{"formula": "first transition state in the aqueous cleavage of the Ga-As bond of Ga(OH)2(H2O)-AsH2 (a cluster model of GaAs) by acetic acid", "case": "3 further explicit waters, etchant at 1 mol/L, a path on which the metal first binds the new group; at this point: 3 H transfers", "xc": "ωB97M-V/SMD//B3LYP-D4", "Ga-As Wiberg bond order (bond to the leaving group)": 0.78, "intrinsic atomic orbital charge on the central Ga [e]": 1.15, "intrinsic atomic orbital charge on the leaving As [e]": 0.09}
{"formula": "gaseous NbI5", "case": "name: niobium pentaiodide", "xc": "PBE0-D3(BJ)//ωB97X-D3(BJ)", "remark": "not checked against measurements; includes a large, rough spin-orbit shift", "vertical ionization energy [eV]": 8.36}
{"formula": "diamond cubic Si", "sg": "#227", "case": "substitutional platinum atom, charge +1, spin 1/2, about C3v symmetry, nucleus: Pt with 4 Si at 2.36 to 2.37 Å, part of the defect, 2.37 Å from the atom with the most spin", "xc": "HSE06", "remark": "transition-metal guests' couplings missed their lab check; the orbital term is left out, and may be large", "axial ¹⁹⁵Pt hyperfine coupling b (A∥ = a + 2b) [MHz]": 290}
{"formula": "wurtzite GaN", "case": "phosphorus on the nitrogen site paired with a nitrogen interstitial, charge -1, atom: Ga with 3 N at 1.93 to 1.96 Å and 1 P at 2.14 Å, 2.1 Å from the defect", "xc": "PBEsol ΔSCF on r2SCAN geometries", "remark": "such values missed their lab check, which had only other elements", "core-level Ga 2p binding-energy shift (relative to the perfect crystal) [eV]": -0.71}
{"formula": "gas-phase reaction Zr(OiPr)4 + H2S → Zr(OiPr)3(SH) + iPrOH", "xc": "transition-state theory on ωB97M(2)//PBE0-D3(BJ)", "remark": "not checked against measurements; the saddle lies below the separated products; the barrier from the reactants' complex may be much higher", "log10 of the rate per molecule in s⁻¹ under 100 Pa of the co-reactant (200 °C)": -0.7, "log10 of the rate per molecule in s⁻¹ under 100 Pa of the co-reactant (300 °C)": -0.4, "log10 of the rate per molecule in s⁻¹ under 100 Pa of the co-reactant (400 °C)": -0.2}
{"formula": "H-transfer step from adsorbed CH2CH2OH to the W(110) surface, CH2CH2OH* → CH2CHOH* + H*", "xc": "RPBE//rev-vdW-DF2", "activation barrier from the adsorbed reactant [eV]": 0.49}
{"formula": "gas-phase protolysis CuCl + HN(CH3)2 → Cu(N(CH3)2) + HCl", "xc": "ωB97M-V//ωB97X-D3(BJ)", "remark": "this method missed its lab check on transition metals' reaction enthalpies", "reaction enthalpy at 298 K [kJ/mol]": 152.0, "Gibbs energy of reaction at 100 °C and 1 bar [kJ/mol]": 153.9, "Gibbs energy of reaction at 200 °C and 1 bar [kJ/mol]": 154.1, "Gibbs energy of reaction at 300 °C and 1 bar [kJ/mol]": 154.2, "Gibbs energy of reaction at 400 °C and 1 bar [kJ/mol]": 154.2}
{"formula": "adsorbate-free Ru(0001)", "case": "C atom (bonded to 2 H and 2 C; one of 2 alike) of intact adsorbed Ru(EtCp)2, surface coverage 0.99 nm⁻²", "xc": "r2SCAN ΔSCF on r2SCAN+rVV10 geometries", "remark": "not checked against measurements; at best metastable, as a reacted form is lower", "core-level C 1s binding-energy shift (relative to C bonded to 2 H and 2 C in gaseous Ru(EtCp)2, after adding the adsorbate-free surface's work function) [eV]": -0.28, "initial-state part of the C 1s shift (relative to C bonded to 2 H and 2 C in gaseous Ru(EtCp)2, after adding the adsorbate-free surface's work function) [eV]": 1.66, "final-state (screening) part of the C 1s shift (relative to C bonded to 2 H and 2 C in gaseous Ru(EtCp)2, after adding the adsorbate-free surface's work function) [eV]": -1.94}
{"formula": "4H-SiC", "sg": "P63mc", "case": "Ag on Si's site, 4H polytype, hexagonal (h) Si site, neutral, 3 unpaired electrons, 1e20 defects/cm³, averaged over directions", "xc": "HSE06 (partly with r2SCAN force constants) + T-matrix and Boltzmann transport", "remark": "the same calculation in r2SCAN missed its lab check; leaves out scattering by the defect's spin or reorientation; from a small supercell, whose images affect the defect strongly", "reduction of the lattice thermal conductivity at 300 K [%]": 65, "added thermal resistivity at 300 K [m K/kW]": 4.0}
{"formula": "N on O's site in amorphous In-Ga-Zn oxide (In:Ga:Zn = 2:1:2)", "case": "at an O site originally bonded to Zn at 2.01 Å, In at 2.08 Å, In at 2.19 Å, In at 2.24 Å, Fermi level at the conduction band minimum, against ½N2 and ½O2", "xc": "HISS", "remark": "a learned potential made the glass; not checked against measurements, and a related check on crystals missed; one site in one model", "formation energy (charge +1) [eV]": 5.51, "formation energy (charge -1) [eV]": 3.57}
{"formula": "hydroxylated α-cristobalite SiO2(101) with 4.9 single silanols per nm²", "case": "reaction O-Mo(NMe2)3* → O-Mo(NMe2)(NMeCH2)* + HNMe2 (hydrogen transfer between ligands; following O-H* + Mo(NMe2)4 → O-Mo(NMe2)3* + HNMe2; the grafted Mo is bonded to one O of the surface), 1.63 nm² surface cell", "xc": "r2SCAN+rVV10", "Bader charge of the reacting Mo atom at the transition state [e]": 1.90, "Bader charge of the reacting C atom at the transition state [e]": 0.12, "Bader charge of the reacting H atom at the transition state [e]": 0.33, "Bader charge of the reacting N atom at the transition state [e]": -1.14}
{"formula": "CO adsorbed on Si-terminated TiSi2(111) (Strukturbericht C54)", "xc": "detailed balance with unit sticking on optB88-vdW//rev-vdW-DF2", "remark": "the same calculation in rev-vdW-DF2 missed its lab check on binding energies", "log10 of the desorption rate constant in s⁻¹ (200 °C)": 2.8, "log10 of the desorption rate constant in s⁻¹ (300 °C)": 5.0, "log10 of the desorption rate constant in s⁻¹ (400 °C)": 6.6}
{"formula": "molecule of O2 occupying an interstice of a low-density amorphous InGaZnO4 network (mass density 4.75 g/cm³)", "case": "site beside a cavity, triplet O2 when q = 0, no metal–O bond at either end", "xc": "r²SCAN", "remark": "a learned potential made the glass; not checked against measurements, and a related check on crystals missed; one site in one model; in a larger cell the conduction band may take its electrons; includes a lasting rearrangement of the glass", "effective correlation energy U [eV]": 0.41}
{"formula": "Al in place of Hf paired with a vacancy of O at the 180° domain wall on (010) in polar orthorhombic (Pca21) Hf0.5Zr0.5O2", "case": "with the tetragonal pattern reversed and the polar layers in register, which is locally Pbca, cations ordered in planes that alternate along c, charge +1, defect at (0, 0, 0) and (0.25, -0.25, -0.25) of the non-polar parent's cell, 3-fold O site, one defect per 53 Å² of wall", "xc": "HSE06 on r2SCAN+rVV10 geometries", "remark": "not checked against measurements; uncorrected for its images' field, which can attract the wall", "binding energy to the wall (positive if they attract) [eV]": -0.004, "size of its energy difference between the two domains [eV]": 0.718}
{"formula": "(2×1) Si0.5Ge0.5(100) with one chlorine atom chemisorbed on each atom of the surface dimers", "case": "etch step (*Ge)(*Si)GeCl2 + HCl(g) → (*Si)GeCl3 + *GeH (HCl breaking the Ge-Ge back bond; once the site has reacted with 1 HCl), at the Ge that starts bonded to Cl at 2.17, Cl at 2.18, Si at 2.41 and Ge at 2.45 Å, whose 2.45 Å bond breaks, 1.22 nm² cell", "xc": "transition-state theory on rev-vdW-DF2//r2SCAN+rVV10", "remark": "r2SCAN+rVV10 missed its lab check on barriers; includes the strain of a crowded layer; one random arrangement of the alloy", "log10 of the rate of crossing the barrier in s⁻¹ (from the gas at 1 Torr, per free site, 25 °C)": -20.4, "log10 of the rate of crossing the barrier in s⁻¹ (from the gas at 1 Torr, per free site, 250 °C)": -10.6, "log10 of the rate of crossing the barrier in s⁻¹ (from the gas at 1 Torr, per free site, 600 °C)": -5.2, "log10 of the rate constant of crossing the barrier in s⁻¹ (from the adsorbed state, 25 °C)": -14.2, "log10 of the rate constant of crossing the barrier in s⁻¹ (from the adsorbed state, 250 °C)": -3.4}
{"formula": "the reaction SiI2N(CH3)2* → N(CH3)2* + SiI2* on Si-terminated Mo3Si(110)", "xc": "r2SCAN+rVV10//rev-vdW-DF2", "remark": "not checked against measurements", "reaction energy (each species adsorbed separately) [eV]": 0.32}